DFT results

Within DFT-r2SCAN, the (100) face of Sr<sub>2</sub>GaNbO<sub>6</sub> (strontium gallium niobium oxide) [I4/m, tetragonal] (5.5 Å slab) is found to have an electron affinity (EA) of 1.17 eV.
LaGa<sub>2</sub>Ge<sub>2</sub> (lanthanum gallium germanide) [P-3m1, trigonal] was studied in BEEF-vdW, where its electronic density of states near the Fermi level (within about 0.4 eV) equals 0.360 states/eV per atom.